r2SCAN+rVV10 predicts that a Si dangling bond (backed by three O) near the interface of SiO2 on Si0.75Ge0.25(001) strained to Si (3.6 Å into the amorphous SiO2 from interface 2, total charge 0, reaction: Si• + HF → Si-F + H) (remark: one path at one site in one model; the released atom ends up bonded, not free; not checked against measurements) has an initial-state energy relative to the isolated neutral dangling bond and gas-phase HF of -0.58 eV, an apparent reaction barrier measured from the isolated neutral dangling bond and gaseous HF of 0.43 eV and a ΔE of reaction, isolated reactants to isolated products of -1.10 eV.
HISS gives a Si dangling bond (backed by three Si, a centre of the Pb family) near the interface of Si(110)/SiO2 interface (0.7 Å into the Si from interface 2, total charge 0, reaction: Si• + HF → Si-F + H) (remark: one path at one site in one model; the released atom ends up bonded, not free; an end point may not be fully relaxed; the path dips below its start; not checked against measurements) an initial-state energy relative to the isolated neutral dangling bond and gas-phase HF of 0.43 eV.